Computed values

Formula	Space group	Theory	Remark	Heat of formation [eV per atom]
Ag1 Au3 Hf1	Amm2, No. 38	HSE06	-	-0.26
Mo1 V3	Immm, No. 71	r²SCAN	-	-0.08
Au1 Ga1 Sc1	P-62m, No. 189	r2SCAN+SOC	-	-0.84
Zr2TaC2N	P3m1	MS-PBEl	doubtful: it includes the strain energy of another functional's geometry	-1.01